Computed values

[PBEsol] monoclinic Al3As2Sb (No. 8), neutral Sb on the Al site (next to 3 As and 1 Sb), 30-atom host supercell, chemical potentials taken from the elemental phases (remark: doubtful: it includes the strain energy of another functional's geometry): formation energy = 1.88 eV
[PBE] ZnTe (F-43m), (110) surface, 8.7 Å film: electron affinity χ = 3.48 eV [expt.: ZnTe (zincblende, F-43m): electron affinity = 3.53 eV]